Calculated properties

Crystal & System & Functional & Remark & dNN of Ir [angstrom] \\
\hline
interstitial Ir atom in amorphous hydrogenated silicon nitride, a-SiN:H, containing 20 at.% H & charge +1 e, most stable site in each amorphous cell, cell-averaged & r2SCAN & this method missed its lab check; the glass is a bond-switching model & 1.56 \\
extra Ir atom in FSG dielectric (SiOF) (7% F) & charge +1 e, most stable site in each amorphous cell, cell-averaged & r2SCAN & this method missed its lab check; the glass is a bond-switching model & 2.10 \\